BEEF-vdW predicts that Ag2CdGeS2Se2 in Fmm2, no. 42 has an E_f of -0.34 eV per atom.

LDA predicts that CaNi3ZnAl in P2/m, no. 10 has an E_f of -0.39 eV per atom.

BEEF-vdW predicts that TaNb2Cu6In3 in Cmmm, no. 65 has an E_f of 0.12 eV per atom.

r2SCAN gives CsSrAs in P4/nmm, no. 129 an E_f of -1.01 eV per atom.